According to PET-OMat-S (machine-learned potential), ordered Sn0.75Ge0.25Se (Cmc21, No. 36) (remark: doubtful: it includes the strain energy of another functional's geometry) has a mixing energy relative to SnSe and GeSe in the Pnma structure of 2.772 meV/atom.